First-principles data

vdW-DF run on C₅H₅ClISb in P2₁/m finished: computed VBM–CBM gap = 1.5 eV
AM05 run on CoCuAl₂ in I4/mmm, uniaxially strained by +2% along [110] finished: computed VBM–CBM gap = 0.0 eV
HSE06 run on KLiZn3O4 in Cm, +1% biaxial strain in the (001) plane finished: computed VBM–CBM gap = 3.3 eV
WC run on La2Pd4Pt2Ga in C2/m finished: computed VBM–CBM gap = 0.0 eV
HSE06 run on NiSeO₄ in Cmcm (remark: not the ground state) finished: computed VBM–CBM gap = 4.3 eV
PBEsol+DMFT run on Sr₃Ru₂O₇ in I4/mmm, [110], [001] shear strain component = +5.4% finished: computed VBM–CBM gap = 0.0 eV
GGA-PBEsol run on LaPtPb₂Si in I4mm, uniaxially strained by -1.2% along [110] finished: computed VBM–CBM gap = 0.0 eV
GW (G0W0 from r²SCAN) run on MgCd₂Zn₃Te₆ in Cm, ε_biax = -1.5% in the (010) plane finished: computed VBM–CBM gap = 2.1 eV